Simulation summary

Task: estimate the rev-vdW-DF2 result for SiF3CH3/W(110).
Answer: adsorption-induced change in zero-point energy 0 eV, net charge of the adsorbed species by Bader analysis -0.09 e, ΔΦ upon adsorption (1 adsorbate per 1.14 nm²) -0.35 eV and ω_max of the adsorbate (harmonic) 3036 1/cm

Q: What does rev-vdW-DF2 give for BH2OC(CH3)(CHC(CH3)(O))/Mo(111)?
A: The adsorption-induced change in zero-point energy is -0.2 eV, the net charge of the adsorbed species by Bader analysis is -1.74 e, the ΔΦ upon adsorption (1 adsorbate per 1.2 nm²) is -0.41 eV and the ω_max of the adsorbate (harmonic) is 3048 1/cm.

Q: What does rev-vdW-DF2 give for SiCl2* on Si-terminated PtSi(011) (setting with b < a < c)?
A: The adsorption-induced change in zero-point energy is 0.05 eV, the net charge of the adsorbed species by Bader analysis is 0.15 e, the ΔΦ upon adsorption (1 adsorbate per 1.58 nm²) is 0.24 eV and the ω_max of the adsorbate (harmonic) is 489 1/cm.

Q: What does rev-vdW-DF2 give for HI* on Al-terminated θ-CuAl2(001) (remark: some starts fell apart, so it may be short-lived)?
A: The adsorption-induced change in zero-point energy is 0.02 eV, the net charge of the adsorbed species by Bader analysis is -0.10 e, the ΔΦ upon adsorption (1 adsorbate per 1.46 nm²) is -0.12 eV and the ω_max of the adsorbate (harmonic) is 1931 1/cm.